the reaction SiClF* → SiCl* + F* on Ru/Si-terminated CsCl-type RuSi(110) was studied in optB88-vdW//rev-vdW-DF2 (remark: not checked against measurements), where its energy of reaction with all species adsorbed separately equals 0.62 eV. Within HSE06, O vacancy near the amorphous Al₂O₃/amorphous SiO₂ interface (site with 1 Al and 1 Si neighbors in amorphous SiO₂, 1.4 Å away from interface 2) (remark: one site in one model; not converged with the cell's size; this method missed its lab check) is found to have a (+2/0) charge transition level above the VBM of amorphous Al₂O₃ of 3.05 eV, an E_C − E_t (+2/0, a-Al₂O₃) of 2.39 eV, a (+2/0) charge transition level above the VBM of amorphous SiO₂ of 3.53 eV and an E_C − E_t (+2/0, a-SiO₂) of 3.94 eV. the polar Pca2₁ phase of HfO₂ with 6.25 cat.% Al and compensating vacancies on 1.56% of O sites (film orientation (001), -3% biaxial strain, Hf₃₀Al₂O₆₃ simulation cell, one quasi-random structure) was studied in r2SCAN+rVV10, where its volume per cation equals 31.49 Å3, its mean anion polar displacement (fluorite reference) equals 0.264 Å and its in-plane film stress, averaged over the two in-plane directions (tensile > 0) equals -15.1 GPa. Within rev-vdW-DF2, the SiH₃SiH₂SiH₂* → SiH₃SiH₂* + SiH₂* step on the Si-terminated ZrSi₂(021) slab (bulk axes ordered c < a < b) (remark: not checked against measurements) is found to have an energy of reaction with all species adsorbed separately of -0.63 eV. Within HSE06 on r2SCAN geometries, a Ga atom (bonded to 4 O; 3.75 Å from the defect) at an O vacancy (charge 0; the missing O was bonded to 1 Ga and 2 Zn; nearest metals Zn at 1.6 Å, Ga at 1.6 Å, Zn at 2.2 Å, Zn at 2.6 Å and Ga at 3.3 Å) in amorphous In-Ga-Zn oxide (In:Ga:Zn = 1:3:6) (remark: such values missed their lab check; a learned potential made the glass) is found to have a quadrupole interaction constant C_Q of the ⁷¹Ga nucleus of -9.6 MHz. Within r2SCAN+rVV10, the etch step (*Ge)(*GeH)(*Si)Si(OH) + HBr(g) → (*Ge)(*GeH)SiBr(OH) + *SiH (HBr breaking the Si-Si back bond) on dimer-reconstructed (100) face of Si₀.₅Ge₀.₅ with OH bound to each dimer's silicon atom and H to its germanium partner, alternating sides along the row (reactant geometry at Si: r(Si–O) = 1.66, r(Si–Si) = 2.36, r(Si–Ge) = 2.40 and 2.47 Å, scissile bond 2.36 Å, A_cell = 1.22 nm²) (remark: one random arrangement of the alloy; other bonds change too) is found to have a zero-point energy correction to the barrier relative to the adsorbed reactant of -0.02 eV, a ZPE correction to E_TS (referenced to the separated reactants) of 0.03 eV and a ΔZPE_rxn (separated reactants → product) of 0.08 eV. AlCl3 adsorbed on bare zinc-blende ZnS(110) (coverage 0.82 per nm², intact) was studied in r2SCAN+rVV10 (remark: this method missed its lab check), where its adsorption energy using one-half the total energy of free Al₂Cl₆ as the zero equals -1.30 eV. Hf3Al3C5 (P63/mmc) (r2SCAN structure) was studied in HSE06 + Boltzmann transport with a constant mean free path (remark: the same calculation in r2SCAN missed its lab check; so anisotropic that a polycrystal's value can lie far from the mean; numerically unsure, as it hardly conducts in one direction), where its weak-field ordinary Hall coefficient at 295 K with the magnetic field along the a axis equals -4.24 ×10⁻¹⁰ m³/C, its weak-field ordinary Hall constant at 295 K for a c-axis field (positive if hole-like) equals -6.36 ×10⁻¹⁰ m³/C and its orientationally averaged weak-field ordinary Hall coefficient at 295 K equals -4.95 ×10⁻¹⁰ m³/C. an interstitial O₂ in amorphous InGaZnO_x (In:Ga:Zn = 1:1:2) (cavity-adjacent position occupied in the 0 charge state by spin-triplet O₂, both O atoms uncoordinated by metal, ε_F at the CBM, chemical potential taken from O₂ gas) was studied in r2SCAN (remark: a learned potential made the glass; not checked against measurements, and a related check on crystals missed; without dispersion; one site in one model; includes a lasting rearrangement of the glass), where its charged-state formation energy (q = -2) equals -0.71 eV. Siᵢ in RhSi (P2₁3) ((Si-Si)_Si split interstitial, lowest-energy form found) was studied in RPBE + dilute-defect thermodynamics (remark: not checked against measurements), where its effective formation energy at 300 °C in the stoichiometric crystal equals 5.06 eV, its effective formation energy at 300 °C with 0.2 at.% excess Rh equals 6.06 eV and its effective formation energy at 300 °C with 0.2 at.% excess Si equals 4.04 eV. An In atom (bonded to 5 O at 2.09 to 2.27 Å) in amorphous In2O3 (defect-free, quenched sample 2) was studied in r2SCAN (remark: such values missed their lab check, which had only other elements; a learned potential made the glass), where its ¹¹⁵In quadrupolar coupling constant C_Q equals 128 MHz and its η (EFG) equals 0.84. An S atom (bonded to H and C, and to 2 Ru of the surface) of intact adsorbed EtSH on bare Ru(0001) surface (at a coverage of 0.99/nm²) was studied in r2SCAN+rVV10 (remark: at best metastable, as a reacted form is lower), where its r(S-H) equals 1.36 Å, its r(S-C) equals 1.84 Å, its minimum S–Ru bond distance to the substrate equals 2.30 Å, its max. S-Ru bond length (adsorbate-substrate) equals 2.31 Å and its height relative to the topmost heavy atom of the surface before adsorption equals 1.9 Å. m-Hf₀.₅Zr₀.₅O₂ (space group P21/c) with substitutional V at 6.25% of cation sites and N at 3.12% of anion sites (unstressed, disorder represented by a single Hf₁₅Zr₁₅V₂O₆₂N₂ quasirandom cell) was studied in r2SCAN (remark: not checked against measurements), where its energy above the polar orthorhombic phase (Pca2_1) equals -56.7 meV per formula unit. a slab model of the tetragonal Hf₀.₅Zr₀.₅O₂ (112) surface (P42/nmc, free-standing, 8 cation layers) (Miller indices referred to a 3.6 × 3.6 × 5.2 Å cell, alternating Hf and Zr planes, 1 O adsorbed as peroxide per 37 Å² cell on each surface) was studied in r2SCAN+rVV10 (remark: not checked against measurements), where its cation layer 1–2 spacing change vs. bulk (layer 1 at surface, avg. of both sides) equals -14.1 %, its cation layer 2–3 spacing change vs. bulk (layer 1 at surface, avg. of both sides) equals 6.0 %, its cation layer 3–4 spacing change vs. bulk (layer 1 at surface, avg. of both sides) equals 3.1 % and its cation layer 4–5 spacing change vs. bulk (layer 1 at surface, avg. of both sides) equals -3.7 %. A Zn atom (bonded to 3 O; to 4 O without the defect; 2.56 Å from the defect) at an O vacancy holding one H (charge +1; as H on metal; the missing O was bonded to 1 Ga and 3 Zn; nearest metals Ga at 1.7 Å, Zn at 1.9 Å, Zn at 2.5 Å, Zn at 2.6 Å and Zn at 3.2 Å) in amorphous In-Ga-Zn-O (In:Ga:Zn = 1:1:4) was studied in r2SCAN (remark: not checked against measurements; a learned potential made the glass; includes a lasting rearrangement of the glass; without the cell's charged background, about 0.2 eV higher per unit of positive charge; with the core hole its sign may differ), where its initial-state Zn 1s core-level shift (CLS) from the mean Zn binding energy in the defect-free film equals 0.84 eV and its initial-state ΔBE(Zn 1s) vs. the same atom without the defect equals 0.92 eV. An O atom (neighbours Ga at 1.85 Å (which has 4 O), Ga at 1.94 Å (4 O), Ga at 1.98 Å (5 O); 3.49 Å from the defect) at an O vacancy (charge +1; the missing O was bonded to 3 Ga; nearest metals Ga at 1.9 Å, Ga at 2.3 Å, Ga at 2.9 Å, Ga at 3.2 Å and Ga at 3.5 Å) in non-crystalline Ga₂O₃ was studied in HSE06 on r2SCAN geometries (remark: not checked against measurements; a learned potential made the glass; this form is never the stable one in HSE06), where its ¹⁷O isotropic hyperfine coupling constant equals -49.3 MHz, its principal value of A(¹⁷O) with the smallest magnitude equals -39.7 MHz, its ¹⁷O HFC tensor principal value of intermediate magnitude equals -40.0 MHz and its largest-magnitude principal component of the oxygen-17 hyperfine interaction equals -68.2 MHz. Within LDA, rutile TiO₂ with 1 Ti replaced by Ba and 2 interstitial hydrogen in a supercell of 16 formula units (lowest-energy configuration found, relaxed to zero stress, space group P1, ideal rutile axes with a ≤ b, single domain at 0 K and constant strain) (remark: the same calculation in r2SCAN+rVV10 missed its lab check; the rutile cell is partly reconstructed; the rutile cell can't hold a distortion that may lower it; the cell is polar, so this may be a frozen ferroelectric's response; undoped rutile TiO2 comes out much too soft) is found to have an average static dielectric constant of 126, a zero-frequency relative permittivity along a of 129, a static permittivity in the b direction of 129 and a total (ionic + electronic) dielectric constant in the c direction of 121. hexagonal 2H-WS₂ (P63/mmc) with W sites 4.17% occupied by Nb (7.7×10²⁰ dopants/cm³) (layered bulk, neutral dopants in a periodic supercell, undoped r2SCAN+rVV10 lattice parameters, without SOC) was studied in LAK on r2SCAN+rVV10 geometries (remark: not checked against measurements), where its p/N_A equals 1. Asᵢ in B-Ta₂O₅ (C2/c) was studied in HSE06 (remark: this charge state isn't settled), where its nearest-neighbour As–O distance, charge state -2 equals 2.02 Å. Within RPBE, an ordered alloy formed by replacing 1 out of every 16 Si atoms with Bi in Si (Fd3̄m) (modeled as electrically neutral Si₁₅Bi in a F4̄3m cell) is found to have an average lattice parameter a referred to the host unit cell of 5.583 Å. Within RPBE//rev-vdW-DF2, the dissociation of CHCHCHCH* into CHCHCCH* and H* on Si-terminated hexagonal MoSi₂(101̄1) is found to have an activation energy from the adsorbed reactant of 0.85 eV. Within B3LYP-D4/C-PCM with no outer waters, aqueous-phase [Ru(OH)₅(H₂O)]− (triplet state, octahedral geometry) is found to have a maximum harmonic frequency ω_max of 3804 cm^-1. Within r2SCAN+rVV10, one H2O molecule in densified non-crystalline SiO₂ (diffusion bottleneck of a single cell, in an Si10O10 ring, centered 2.01 Å from the closest atom of the guest-free glass, closest contact d(H–O) = 1.87 Å) (remark: not checked against measurements; the glass is a bond-switching model; a lower path may be missing) is found to have an energy barrier for permeation from the gas phase to the highest saddle point on the most favourable path through the glass of 0.55 eV, a migration energy E_m (deepest site to the peak of the lowest-barrier path across the glass) of 1.15 eV and a zero-point vibrational energy correction to the permeation barrier height of 0.13 eV. the second transition state in the aqueous oxidation of the Si-H bond of Si(SiH3)2F-H (a cluster model of silicon) by peracetic acid (3 further explicit waters, etchant at 1 mol/L, multistep oxidation; at this point: H-O forms, Si-H breaks, O-O breaks and H transfer) was studied in ωB97M-V/SMD//B3LYP-D4, where its Wiberg bond order between the central Si and the leaving H equals 0.59, its q_IAO(central Si) equals 0.87 e and its IAO atomic charge on the departing H atom equals -0.18 e. the gas-phase reaction MoOCl4 + cyclo[CH2SiH2CH2SiH2] → MoO(CH2SiH2CH2SiH2Cl)Cl3 (second reactant: a molecular model of a carbosilane ring of two Si; surface modeled: a low-k organosilicate) was studied in ωB97M-V//ωB97X-D3(BJ) (remark: not checked against measurements), where its H(products) − H(reactants) at 298 K equals -116.0 kJ/mol, its reaction free energy ΔG at 100 °C and 1 bar equals -56.6 kJ/mol, its reaction free energy ΔG at 200 °C and 1 bar equals -39.4 kJ/mol, its reaction free energy ΔG at 300 °C and 1 bar equals -22.2 kJ/mol and its reaction free energy ΔG at 400 °C and 1 bar equals -4.9 kJ/mol. TaFeP (Pnma) (at the r2SCAN equilibrium geometry, lattice constants ordered b < a < c) was studied in LAK + Boltzmann transport with a constant mean free path (remark: the same calculation in r2SCAN missed its lab check), where its Hall carrier density at 295 K from the absolute value of the average Hall coefficient equals 2.63 ×10²² cm⁻³ and its Hall-effect mobility at 295 K per nm of carrier mean free path equals 0.629 cm²/(V s). gaseous ZnCl(dmae)⁺ (doublet, rearranged, cation of: chloro(2-dimethylaminoethoxo)zinc) was studied in ωB97X-D3(BJ), where its Zn Hirshfeld charge equals 0.64 e, its Cl Hirshfeld charge equals -0.23 e, its Hirshfeld N_α − N_β for the Zn atom equals 0.00 and its Hirshfeld N_α − N_β for the Cl atom equals 0.00. Within RPBE//rev-vdW-DF2, NH₂NH(ads) on NH-precovered Mo(110) with a NH areal density of 7.1 × 10^14 cm⁻² (in-plane cell area 1.12 nm²) (remark: the same calculation in rev-vdW-DF2 missed its lab check on clean surfaces; the layer rearranges into a lower form than its reference; the layer has a lower arrangement that the search missed; the search may have missed a lower arrangement of the layer) is found to have a formation energy ΔE_f with respect to gaseous NH₃ and H₂ of 1.24 eV and a change in adsorption energy relative to the clean surface (positive = weaker binding) of 0.68 eV. Within RPBE on r2SCAN+rVV10 geometries, a wurtzite Al₀.₆₇Sc₀.₃₃N(0001) film sandwiched between two Mo(110) electrodes under short-circuit boundary conditions (bcc molybdenum constrained to the film's in-plane cell, ordered alloy 10 cationic layers thick with minority cations along zigzag chains, one domain, sharp interfaces) (remark: the same calculation in HSE06 missed its lab check) is found to have a φ_Bn at the interface where P points from the electrode into the film of 0.89 eV, an electron SBH at the interface on the head side of the polarization vector of 1.27 eV, a φ_Bp at the interface where P points from the electrode into the film of 2.10 eV and a Φ_p (P pointing toward the interface) of 1.72 eV. F on O's site in amorphous InGaZnO4 of low density (5.24 g/cm³) (charge +1, as a fluoride ion, with F bonded to Ga at 1.91 Å, Ga at 1.99 Å) was studied in r2SCAN (remark: a learned potential made the glass), where its highest local vibrational mode frequency of the defect (harmonic, frozen host) equals 423 cm^-1 and its QTAIM charge of that F atom equals -0.79 e. Within r2SCAN-D4/SMD//B3LYP-D4 with 12 explicit outer waters, the aqueous half-reaction [Ru(C2H7NO)(H2O)4]³⁺ + e⁻ ⇌ [Ru(C2H7NO)(H2O)4]²⁺ (ligand, in any protonation state: ethanolamine) (remark: the method's mean absolute error on like measurements is 0.30 V) is found to have a standard electrode potential vs SHE of -0.29 V. single Mn adatom on a free-standing pristine InSe monolayer was studied in rev-vdW-DF2 on r2SCAN+rVV10 geometries (remark: the same calculation in r2SCAN+rVV10 missed its lab check; the top is a crossing of two electronic states; may not be converged), where its relative energy of the permeation transition state (reference: isolated atom) equals -0.86 eV.